Simulation summary

CH₃OH* → CH₃O* + H*, Ru(10-15), 2.4 Me-amd nm⁻² precoverage (1.69 nm² cell, Me-amd: N,N'-dimethylacetamidinate) was studied in optB88-vdW//rev-vdW-DF2 (remark: the same calculation in rev-vdW-DF2 missed its lab check on clean surfaces' barriers; any barrier to entering the layer is left out), where its Ea,app (from the gas-phase reactant) equals -0.12 eV.